First-principles data

| compound | symmetry | system | method | formation energy [eV per atom] |
|---|---|---|---|---|
| SrKBP2O8 | Cc | - | r²SCAN | -2.7 |
| AgZnGaS3 | Cm | - | r²SCAN | -0.7 |
| BiSn2Ca2 | Cmmm | no spin | r2SCAN+rVV10 | -0.6 |
| GaCu3Tl2Se4 | C222 | - | r2SCAN+rVV10 | -0.4 |
| AsPO5 | P41212 | - | r²SCAN | -1.5 |
| AuRb2I4 | Cmmm | - | r²SCAN | -1.0 |
| GeW2O8 | P2/c | - | HSE06 | -1.9 |
| SnGa3Ba2 | Pmm2 | - | r²SCAN | -0.6 |
| BiLa3O6 | Ibca | - | HSE06 | -2.9 |
| Mg4Te3S | P-43m | - | r2SCAN+rVV10 | -1.1 |
| Bi2DyO4Br | P4/mmm | - | r2SCAN+rVV10 | -2.2 |
| AlZnSr2 | Amm2 | - | r2SCAN+rVV10 | -0.2 |